Calculations on N incorporated on the O sublattice (N_O) in monoclinic hafnia (O site, CN = 3 (Hf), d_avg = 2.08 Å, M = 1 μB (q = 0), 0 μB (q = -1), metastable at q = -1) with HISS (remark: one charge is never the lowest (negative U); such values missed their lab check) yield a relaxation energy (charge 0, from the geometry of charge -1) of 1.28 eV, a Huang Rhys factor (charge 0, from the geometry of charge -1) of 36, an effective phonon energy (charge 0, along the 0/-1 configuration coordinate) of 31 meV, a relaxation energy (charge -1, from the geometry of charge 0) of 1.27 eV, a Huang Rhys factor (charge -1, from the geometry of charge 0) of 34 and an effective phonon energy (charge -1, along the 0/-1 configuration coordinate) of 32 meV.